- cuprite copper(I) oxide, Ni atom occupying a Cu lattice site (Ni_{Cu}), substitution level 1/16: AM05 (remark: doubtful: it includes the strain energy of another functional's geometry) substitution energy 0.62 eV
- delta′-niobium nitride, S atom occupying a N lattice site (S_{N}), substitution level 1/18: revPBE (remark: doubtful: it includes the strain energy of another functional's geometry) substitution energy 3.19 eV
- ordered AlAs0.5Sb0.5 (space group R3m, rhombohedral), Zn atom occupying an Al lattice site (Zn_{Al}) (next to 3 As and 1 Sb), substitution level 1/16: PET-OMat-S (machine-learned potential) substitution energy 0.47 eV
- elpasolite Rb2KGaF6 (space group Fm-3m), Cs substituting for K, 1 in 4: DFT-PBE substitution energy 0.98 eV
- Zr2CrB2 (space group P4/mbm, tetragonal), vanadium atom occupying a Zr lattice site, substitution level 1/12: PET-OMat-S (machine-learned potential) (remark: not the ground state) substitution energy 0.29 eV
- Hf2GeSiO8 (space group I-4), Zr substituting for Hf (site 1 of 2), 1 in 4: AM05 (remark: doubtful: it includes the strain energy of another functional's geometry) substitution energy 0.29 eV
- ordered In0.5Ga0.5N (space group R3m, rhombohedral), Sn atom occupying an In lattice site (Sn_{In}), substitution level 1/7: DFT-PBEsol substitution energy 0.35 eV
- HfTiNbN3 (space group C2, monoclinic), As atom occupying a N lattice site (As_{N}) (site 2 of 3), substitution level 1/15: PET-MAD-S 1.6 (machine-learned potential) substitution energy 4.45 eV
- Sn6Ge3Si5 (space group P1, triclinic), Mg atom occupying a Sn lattice site (Mg_{Sn}) (site 5 of 6), substitution level 1/12: MACE-MPA-0 (machine-learned potential) substitution energy 0.48 eV
- YSc2N3 (space group P-3m1, trigonal), Ti atom occupying a Sc lattice site (Ti_{Sc}), substitution level 1/8: DFT-PBE (remark: doubtful: it includes the strain energy of another functional's geometry) substitution energy 0.41 eV
- LiPd2Sn (space group Fm-3m), Fe substituting for Pd, 1 in 16: PET-OMat-S (machine-learned potential) substitution energy 1.66 eV
- FeCSe3 (space group R-3c, rhombohedral), Al atom occupying a C lattice site (Al_{C}), substitution level 1/6: DFT-PBEsol substitution energy -2.97 eV
- BiSbSeTe2 (space group P1, triclinic), Pb atom occupying a Bi lattice site (Pb_{Bi}) (next to 1 Se and 5 Te), substitution level 1/6: PET-OMat-S+D3(BJ) (machine-learned potential) substitution energy -0.11 eV
- C15 NbCr2 (space group Fd-3m, cubic), W atom occupying a Cr lattice site (W_{Cr}), substitution level 1/16: DFT-PBEsol substitution energy 0.35 eV
- Al2NP (space group R-3m, rhombohedral), Se atom occupying a P lattice site (Se_{P}), substitution level 1/7: SCAN (remark: doubtful: it includes the strain energy of another functional's geometry) substitution energy 0.34 eV
- AgInTe2 (silver indium telluride) (space group R-3m, rhombohedral), Mg atom occupying an In lattice site (Mg_{In}), substitution level 1/7: MACE-MPA-0 (machine-learned potential) substitution energy -0.65 eV